First-principles data

Compound; Symmetry; Theory; Remark; ΔH_mix relative to Sr2CdSb2 (Cmc21) and Sr2CdBi2 (Cmc21) [meV atom⁻¹]
Sr2CdBiSb; Cmc21; B3PW91; doubtful: it includes the strain energy of another functional's geometry; 1.688